Relaxed structures from a DFT study of interstitial H at the As core of the perfect 60° dislocation in GaAs (F-43m)

They can include metastable forms and reference structures, such as a clean host or a free molecule. Learned potentials proposed many of the starting structures, and made any amorphous part.

The defect in the dipole's cell (As288Ga288H, charge +1), relaxed in r2SCAN:
577
Lattice="18.9511 -19.7375 -0.8986 22.6495 19.7375 0.508 0 0 16.0337" pbc="T T T"
As 24.824 -0.433 -0.223
As 23.015 -3.707 0.017
Ga 18.343 -2.875 0.006
Ga 25.322 -2.869 0.019
Ga 23.181 -6.17 0.145
As 16.104 -3.753 0.086
As 20.646 -16.857 0.207
Ga 23.022 -16.02 0.205
As 23.188 -13.554 0.235
As 25.606 -10.271 0.233
Ga 20.927 -9.451 0.223
As 20.874 -6.99 0.165
As 27.957 -6.917 0.211
Ga 16.268 -6.2 0.224
As 30.337 -3.433 0.192
Ga 16.126 -16.037 0.266
As 16.278 -13.584 0.325
Ga 25.55 -12.76 0.252
Ga 18.58 -12.739 0.264
As 18.623 -10.283 0.266
Ga 27.951 -9.435 0.276
Ga 30.3 -5.988 0.276
Ga 14.072 -9.494 0.384
As 14.015 -7.071 0.385
Ga 11.633 -3.244 0.418
As 11.786 -10.294 0.506
Ga 32.878 -2.737 0.495
Ga 9.458 -6.417 0.612
As 7.145 -7.072 0.719
As 9.415 -4.032 0.736
As 40.429 -0.436 0.66
As 33.505 -0.317 0.737
Ga 35.916 0.445 0.692
As 36.464 2.867 0.836
Ga 5.168 -2.857 0.874
Ga 1.199 0.446 1.042
Ga 32.14 3.966 1.007
Ga 34.446 7.037 0.958
As 5.707 -0.428 1.071
Ga 8.103 0.389 1.111
As 8.819 2.774 1.143
As 29.905 3.108 1.143
As 32.133 6.355 1.058
Ga 27.561 7.066 1.239
Ga 29.807 10.259 1.16
Ga 11.359 3.501 1.321
As 11.313 6.031 1.269
Ga 13.659 6.938 1.341
As 13.658 9.454 1.282
As 27.515 9.485 1.255
Ga 25.331 13.589 1.338
Ga 25.448 3.74 1.415
As 18.413 6.162 1.415
As 25.313 6.184 1.354
Ga 20.72 6.988 1.407
As 20.672 9.448 1.378
Ga 16.005 10.278 1.354
Ga 22.976 10.283 1.351
As 23.028 12.74 1.379
As 16.064 12.764 1.357
Ga 18.425 13.56 1.398
As 25.501 16.044 1.417
As 16.27 2.85 1.482
As 23.213 2.86 1.509
Ga 18.575 3.699 1.502
As 18.621 16.023 1.457
Ga 20.995 16.865 1.463
As 14.476 -0.519 1.627
Ga 16.717 0.407 1.685
Ga 23.623 0.422 1.739
As 21.366 -0.439 1.758
As 28.275 -0.358 1.778
As 19.521 -3.715 2.03
Ga 21.798 -2.88 1.992
As 26.604 -3.655 2.068
Ga 14.943 -2.945 2.069
Ga 28.949 -2.769 2.125
Ga 30.271 0.902 2.068
Ga 19.537 -16.019 2.219
Ga 22.038 -12.73 2.241
As 22.092 -10.265 2.23
Ga 24.422 -9.45 2.227
As 17.421 -7.012 2.229
As 24.388 -6.974 2.165
Ga 19.7 -6.171 2.162
Ga 26.715 -6.134 2.191
As 17.203 -16.883 2.256
As 19.71 -13.561 2.261
Ga 15.184 -12.735 2.344
As 29.117 -10.306 2.303
Ga 17.484 -9.46 2.276
As 31.476 -6.882 2.312
As 15.202 -10.301 2.373
Ga 12.876 -6.293 2.412
As 12.767 -3.873 2.425
Ga 10.64 -9.533 2.535
Ga 33.854 -6.119 2.457
As 34.015 -3.635 2.506
As 10.613 -7.132 2.593
Ga 36.451 -2.861 2.568
Ga 6.071 -6.216 2.749
As 36.972 -0.431 2.684
Ga 39.354 0.422 2.673
Ga 8.453 -3.104 2.793
Ga 32.574 0.729 2.785
As 6.153 -3.781 2.851
Ga 35.466 3.787 2.86
As 35.542 6.209 2.941
As 2.27 -0.412 3.041
As 33.174 3.084 2.979
As 9.074 -0.739 3.054
Ga 4.643 0.446 3.077
As 5.202 2.872 3.106
Ga 7.644 3.641 3.148
Ga 30.998 7.109 3.087
As 30.965 9.511 3.143
Ga 28.763 3.901 3.165
As 7.757 6.127 3.166
As 28.719 6.308 3.226
As 12.681 2.728 3.343
Ga 10.133 6.909 3.253
As 24.113 9.456 3.348
Ga 12.488 10.327 3.266
Ga 26.394 10.302 3.276
As 26.423 12.739 3.325
As 26.599 2.913 3.425
Ga 15.006 3.655 3.443
As 14.885 6.136 3.366
As 21.886 6.162 3.417
Ga 17.215 6.976 3.406
Ga 24.165 7.007 3.363
As 17.182 9.451 3.366
Ga 19.512 10.268 3.383
As 19.572 12.733 3.399
Ga 21.901 13.566 3.393
Ga 24.429 16.892 3.436
Ga 13.178 0.27 3.501
As 19.774 2.863 3.532
Ga 22.048 3.707 3.499
As 22.096 16.024 3.457
As 17.909 -0.44 3.738
Ga 20.171 0.417 3.724
Ga 27.045 0.498 3.73
As 24.825 -0.432 3.786
As 23.016 -3.707 4.026
Ga 18.342 -2.878 4.013
Ga 25.322 -2.868 4.028
As 16.102 -3.749 4.1
As 20.645 -16.856 4.216
Ga 23.021 -16.018 4.215
As 23.188 -13.552 4.245
As 25.605 -10.268 4.243
Ga 20.928 -9.451 4.232
As 20.874 -6.99 4.174
As 27.957 -6.915 4.221
Ga 16.27 -6.195 4.233
Ga 23.181 -6.17 4.154
As 30.337 -3.432 4.201
Ga 16.126 -16.038 4.274
As 16.279 -13.584 4.333
Ga 25.549 -12.756 4.265
Ga 18.58 -12.739 4.273
As 18.624 -10.283 4.275
Ga 27.951 -9.431 4.288
Ga 30.3 -5.988 4.285
Ga 14.072 -9.492 4.393
As 14.017 -7.069 4.399
Ga 11.639 -3.023 4.432
As 11.151 -0.646 4.375
As 11.787 -10.294 4.516
Ga 32.877 -2.737 4.504
Ga 9.472 -6.38 4.624
As 7.16 -7.054 4.729
As 9.469 -3.995 4.748
As 40.427 -0.436 4.668
As 33.505 -0.317 4.746
Ga 35.916 0.445 4.701
As 36.464 2.868 4.845
Ga 5.164 -2.857 4.879
Ga 8.145 0.335 5.038
Ga 32.141 3.967 5.016
Ga 34.446 7.037 4.967
As 5.719 -0.442 5.067
Ga 1.195 0.446 5.051
As 8.826 2.748 5.141
As 32.133 6.355 5.067
As 29.905 3.108 5.152
Ga 27.564 7.073 5.248
Ga 29.814 10.274 5.169
Ga 11.356 3.468 5.299
As 11.316 6.014 5.272
Ga 13.654 6.933 5.346
As 13.658 9.452 5.29
As 27.523 9.493 5.264
Ga 25.329 13.587 5.345
Ga 25.449 3.743 5.424
As 18.41 6.159 5.423
As 25.316 6.188 5.363
Ga 20.716 6.987 5.416
As 20.671 9.447 5.387
Ga 16.004 10.277 5.362
Ga 22.975 10.282 5.36
As 23.027 12.738 5.387
As 16.064 12.764 5.365
Ga 18.424 13.559 5.406
As 25.5 16.041 5.423
As 16.261 2.845 5.487
As 23.214 2.862 5.519
Ga 18.565 3.695 5.51
As 18.62 16.023 5.465
Ga 20.994 16.865 5.471
As 14.457 -0.53 5.594
Ga 16.689 0.4 5.693
Ga 23.625 0.424 5.748
As 21.369 -0.438 5.769
As 28.274 -0.357 5.787
As 19.521 -3.714 6.039
Ga 21.797 -2.879 6.001
As 26.603 -3.654 6.078
Ga 14.934 -2.928 6.087
Ga 28.949 -2.769 6.134
Ga 30.271 0.903 6.077
Ga 19.537 -16.019 6.229
As 22.092 -10.265 6.239
Ga 24.421 -9.449 6.238
As 17.421 -7.01 6.238
As 24.388 -6.973 6.175
Ga 19.7 -6.17 6.17
Ga 26.715 -6.134 6.201
As 17.204 -16.884 6.265
As 19.71 -13.561 6.27
Ga 22.038 -12.73 6.25
As 29.117 -10.313 6.309
Ga 17.484 -9.459 6.284
As 31.475 -6.883 6.32
Ga 15.184 -12.735 6.352
As 15.203 -10.301 6.381
Ga 12.869 -6.271 6.415
As 12.752 -3.855 6.406
Ga 10.64 -9.528 6.543
Ga 33.854 -6.119 6.465
As 34.015 -3.635 6.515
As 10.614 -7.128 6.6
Ga 36.451 -2.861 6.577
As 36.973 -0.432 6.693
Ga 39.355 0.421 6.683
Ga 6.071 -6.212 6.757
Ga 8.454 -3.096 6.791
Ga 32.574 0.729 6.794
As 6.154 -3.78 6.855
Ga 35.466 3.787 6.869
As 35.542 6.209 6.95
As 2.271 -0.414 7.044
As 33.175 3.084 6.988
As 9.056 -0.73 7.061
Ga 4.645 0.439 7.067
As 5.203 2.865 7.11
Ga 7.649 3.624 7.141
Ga 30.998 7.112 7.094
Ga 28.764 3.902 7.174
As 7.759 6.115 7.17
As 28.72 6.309 7.234
As 30.965 9.513 7.151
As 12.672 2.714 7.336
Ga 10.136 6.898 7.253
Ga 12.487 10.325 7.273
Ga 26.394 10.303 7.284
As 26.423 12.74 7.332
As 26.6 2.914 7.434
Ga 14.993 3.647 7.446
As 14.881 6.13 7.372
As 21.885 6.162 7.424
Ga 17.21 6.973 7.413
Ga 24.164 7.008 7.371
As 17.181 9.448 7.374
As 24.113 9.456 7.356
Ga 19.51 10.266 7.391
As 19.571 12.731 7.407
Ga 21.899 13.565 7.401
Ga 24.427 16.89 7.441
Ga 13.148 0.247 7.475
As 19.77 2.862 7.539
Ga 22.045 3.707 7.507
As 22.094 16.023 7.464
As 17.906 -0.441 7.74
Ga 20.166 0.417 7.731
Ga 27.045 0.498 7.739
As 24.824 -0.431 7.796
As 23.014 -3.705 8.036
Ga 18.339 -2.876 8.021
Ga 25.321 -2.868 8.038
As 16.102 -3.749 8.108
As 20.646 -16.858 8.223
Ga 23.024 -16.024 8.219
Ga 20.927 -9.449 8.241
As 20.873 -6.988 8.183
As 27.957 -6.918 8.229
Ga 16.268 -6.192 8.241
Ga 23.18 -6.169 8.163
As 30.337 -3.433 8.209
Ga 16.126 -16.04 8.282
As 16.28 -13.586 8.34
As 23.189 -13.557 8.252
Ga 25.552 -12.764 8.269
Ga 18.58 -12.738 8.282
As 18.623 -10.281 8.285
As 25.607 -10.273 8.251
Ga 27.952 -9.437 8.294
Ga 30.299 -5.989 8.293
Ga 14.071 -9.489 8.397
As 14.015 -7.066 8.397
Ga 11.64 -3.021 8.427
As 11.126 -0.648 8.397
As 11.785 -10.291 8.525
Ga 32.878 -2.737 8.512
Ga 9.47 -6.379 8.63
As 7.158 -7.055 8.736
As 9.468 -3.995 8.748
As 40.43 -0.437 8.677
Ga 35.917 0.444 8.709
As 33.506 -0.318 8.754
Ga 5.16 -2.86 8.881
As 36.464 2.867 8.852
Ga 8.108 0.335 9.026
Ga 32.141 3.968 9.024
Ga 34.446 7.04 8.975
As 5.696 -0.442 9.072
Ga 1.2 0.444 9.057
As 8.818 2.741 9.147
As 32.133 6.356 9.075
As 29.905 3.108 9.16
Ga 29.813 10.274 9.177
Ga 11.351 3.458 9.292
As 11.315 6.006 9.277
Ga 27.564 7.072 9.256
As 13.657 9.449 9.298
As 27.522 9.492 9.272
Ga 25.448 3.743 9.432
As 18.408 6.157 9.43
As 25.315 6.187 9.371
Ga 13.652 6.93 9.351
Ga 20.715 6.985 9.423
As 20.67 9.445 9.395
Ga 16.003 10.275 9.369
Ga 22.974 10.281 9.367
As 23.025 12.737 9.395
As 16.063 12.762 9.373
Ga 18.424 13.558 9.414
Ga 25.328 13.586 9.352
As 25.496 16.039 9.429
As 16.256 2.842 9.491
As 23.213 2.861 9.526
Ga 18.56 3.693 9.516
As 18.621 16.022 9.474
Ga 20.994 16.864 9.479
As 14.454 -0.534 9.592
Ga 16.683 0.395 9.694
As 21.363 -0.437 9.778
As 28.275 -0.357 9.795
Ga 23.621 0.423 9.757
As 19.516 -3.713 10.049
Ga 21.794 -2.878 10.011
As 26.604 -3.655 10.085
Ga 14.935 -2.923 10.094
Ga 28.949 -2.77 10.142
Ga 30.271 0.903 10.086
Ga 19.538 -16.021 10.236
As 22.092 -10.266 10.247
Ga 24.422 -9.451 10.244
As 17.419 -7.006 10.248
As 24.388 -6.975 10.182
Ga 19.698 -6.168 10.179
Ga 26.715 -6.135 10.208
As 17.204 -16.884 10.274
As 19.71 -13.562 10.278
Ga 22.038 -12.731 10.256
As 29.118 -10.317 10.318
Ga 17.483 -9.455 10.294
As 31.476 -6.884 10.328
Ga 15.185 -12.738 10.357
As 15.204 -10.305 10.382
Ga 12.87 -6.285 10.416
As 12.758 -3.871 10.395
Ga 33.854 -6.12 10.473
As 34.015 -3.636 10.523
Ga 10.637 -9.526 10.552
As 10.609 -7.125 10.61
Ga 36.452 -2.861 10.585
As 36.974 -0.432 10.702
Ga 39.357 0.42 10.691
Ga 6.065 -6.219 10.763
Ga 8.438 -3.115 10.784
Ga 32.574 0.729 10.802
As 6.14 -3.788 10.861
Ga 35.466 3.786 10.876
As 9.002 -0.74 11.042
As 33.175 3.084 10.996
As 35.542 6.208 10.957
As 2.271 -0.415 11.057
Ga 4.645 0.437 11.08
As 5.203 2.863 11.12
Ga 7.648 3.621 11.144
Ga 30.997 7.111 11.103
Ga 28.763 3.902 11.182
As 7.759 6.112 11.18
As 28.719 6.309 11.243
As 30.964 9.513 11.159
As 12.674 2.718 11.341
Ga 10.137 6.892 11.258
Ga 12.487 10.323 11.28
Ga 26.391 10.3 11.292
As 26.419 12.736 11.34
As 26.599 2.913 11.441
As 14.882 6.131 11.379
As 21.884 6.161 11.432
Ga 17.211 6.973 11.42
Ga 24.163 7.006 11.379
As 17.18 9.448 11.382
As 24.111 9.454 11.364
Ga 19.51 10.266 11.399
As 19.57 12.731 11.415
Ga 21.899 13.564 11.409
Ga 24.427 16.889 11.449
Ga 13.161 0.261 11.473
As 19.768 2.861 11.546
Ga 14.997 3.649 11.453
Ga 22.043 3.706 11.514
As 22.094 16.023 11.473
As 17.897 -0.441 11.747
Ga 20.16 0.416 11.742
Ga 27.045 0.498 11.746
As 24.824 -0.432 11.803
As 23.015 -3.707 12.043
Ga 18.333 -2.876 12.032
Ga 25.322 -2.869 12.045
As 16.089 -3.737 12.125
As 20.646 -16.858 12.232
Ga 23.022 -16.021 12.226
Ga 20.927 -9.45 12.248
As 20.873 -6.989 12.191
As 27.958 -6.918 12.236
Ga 23.18 -6.17 12.17
As 30.337 -3.434 12.217
Ga 16.126 -16.038 12.291
As 16.278 -13.584 12.349
As 23.189 -13.555 12.26
Ga 25.551 -12.762 12.276
Ga 18.58 -12.739 12.289
As 18.623 -10.283 12.291
As 25.606 -10.272 12.258
Ga 27.952 -9.437 12.3
Ga 16.265 -6.185 12.253
Ga 30.299 -5.989 12.301
As 11.103 -0.659 12.289
Ga 14.075 -9.504 12.401
As 14.022 -7.085 12.392
Ga 11.639 -3.044 12.401
As 11.786 -10.296 12.53
Ga 32.878 -2.737 12.52
Ga 9.468 -6.375 12.642
As 7.157 -7.056 12.744
As 40.431 -0.436 12.687
Ga 35.917 0.445 12.717
As 9.459 -3.985 12.755
As 33.505 -0.318 12.762
Ga 5.156 -2.861 12.888
As 36.464 2.867 12.861
Ga 8.137 0.332 13.042
Ga 32.14 3.966 13.031
Ga 34.445 7.036 12.982
As 5.707 -0.445 13.086
Ga 1.201 0.444 13.069
As 32.132 6.354 13.083
As 8.821 2.741 13.159
As 29.904 3.107 13.168
Ga 29.813 10.273 13.185
Ga 11.345 3.456 13.289
As 11.318 6.005 13.288
Ga 27.563 7.071 13.264
As 13.658 9.45 13.306
As 27.521 9.492 13.28
Ga 25.448 3.742 13.44
As 18.408 6.157 13.438
As 25.315 6.187 13.379
Ga 13.655 6.931 13.357
Ga 20.716 6.985 13.432
As 20.669 9.445 13.403
Ga 16.004 10.276 13.377
Ga 22.973 10.28 13.375
As 23.024 12.737 13.403
As 16.064 12.763 13.382
Ga 18.425 13.559 13.422
Ga 25.326 13.585 13.36
As 25.493 16.038 13.439
As 16.258 2.841 13.499
As 23.213 2.861 13.534
Ga 18.563 3.692 13.525
As 18.622 16.022 13.483
Ga 20.996 16.865 13.489
As 14.416 -0.507 13.65
Ga 16.674 0.388 13.702
As 21.366 -0.439 13.783
As 28.274 -0.358 13.803
Ga 23.623 0.423 13.764
Ga 21.796 -2.88 14.017
As 19.519 -3.714 14.055
As 26.604 -3.656 14.093
Ga 14.921 -2.914 14.119
Ga 30.271 0.901 14.092
Ga 19.537 -16.02 14.245
As 24.388 -6.975 14.19
Ga 19.699 -6.169 14.187
Ga 26.715 -6.135 14.216
Ga 28.949 -2.77 14.15
As 17.203 -16.883 14.282
As 19.71 -13.561 14.286
Ga 22.038 -12.731 14.265
As 22.092 -10.266 14.255
As 29.118 -10.313 14.325
Ga 17.483 -9.459 14.3
Ga 24.422 -9.45 14.252
As 17.42 -7.01 14.253
As 31.476 -6.884 14.337
Ga 15.184 -12.735 14.368
As 15.202 -10.301 14.397
Ga 12.884 -6.322 14.412
As 12.759 -3.916 14.385
H 11.547 -1.269 14.424
Ga 33.854 -6.119 14.481
As 34.015 -3.635 14.531
Ga 10.636 -9.537 14.557
As 10.612 -7.138 14.612
Ga 36.452 -2.861 14.593
As 36.973 -0.431 14.71
Ga 39.355 0.421 14.699
Ga 6.062 -6.227 14.772
Ga 8.423 -3.129 14.799
Ga 32.574 0.729 14.81
As 6.128 -3.793 14.872
Ga 35.465 3.787 14.885
As 33.174 3.084 15.004
As 35.542 6.209 14.965
As 8.888 -0.726 15.139
As 2.275 -0.414 15.068
Ga 4.65 0.443 15.088
As 5.203 2.869 15.128
Ga 30.996 7.106 15.11
Ga 7.644 3.627 15.153
Ga 28.763 3.899 15.19
As 7.758 6.116 15.187
As 30.962 9.507 15.166
As 28.718 6.306 15.251
Ga 10.134 6.898 15.265
Ga 12.487 10.324 15.289
Ga 26.39 10.298 15.3
As 26.415 12.734 15.349
As 12.675 2.793 15.385
As 26.599 2.912 15.45
As 14.889 6.147 15.39
As 21.884 6.161 15.441
Ga 17.221 6.981 15.43
Ga 24.163 7.005 15.387
As 17.184 9.454 15.391
As 24.11 9.453 15.372
Ga 19.514 10.269 15.408
As 19.573 12.733 15.424
Ga 21.901 13.566 15.418
Ga 15.032 3.675 15.468
Ga 22.046 3.706 15.523
As 22.097 16.024 15.483
Ga 24.43 16.891 15.461
Ga 13.332 0.434 15.628
As 19.771 2.861 15.554
Ga 20.167 0.416 15.746
As 17.905 -0.441 15.752
Ga 27.045 0.497 15.755
As 11.219 -0.896 15.863
